According to transition-state theory on HSE06-D3(BJ)//r²SCAN+rVV10 with a ωB97M-V cluster correction, the reaction Si-H* + ZrCl4 → Si-Cl* + ZrHCl3 (ligand's swap with surface hydrogen) on Si(100)-(2×1), with one H on each dimer atom (1.18 nm² cell) (remark: not checked against measurements; the products lie above the transition state) has a log10 k for the surface reaction of the adsorbed reactant (k in s⁻¹, 300 °C) of 1.8 and a log10 k for the surface reaction of the adsorbed reactant (k in s⁻¹, 400 °C) of 3.3.
At the transition-state theory on rev-vdW-DF2//r²SCAN+rVV10 level, the etch step (*O)2Si(OH)2 + H2O(g) + NH3(g) → (*O)Si(OH)3 + *OH + NH3(g) (H2O breaking the Si-O back bond, with NH3 as the proton's relay; once the site has reacted with 1 H2O) on amorphous SiO2 with 4.1 OH per nm² (at the Si that starts bonded to O at 1.61, O at 1.63, O at 1.63 and O at 1.63 Å, whose 1.63 Å bond breaks, 1.45 nm² cell) (remark: r2SCAN+rVV10 missed its lab check on barriers; a higher saddle may lie on the way; one patch of a glass that a learned potential made; one site of one small amorphous model; the products lie above the transition state; the surface is metastable, as it has a lower form) shows a log₁₀ of the surface reaction rate constant k (s⁻¹) from the adsorbed state at 25 °C of -5.4, a log₁₀ of the surface reaction rate constant k (s⁻¹) from the adsorbed state at 250 °C of 2.1 and a log₁₀ of the surface reaction rate constant k (s⁻¹) from the adsorbed state at 600 °C of 6.1.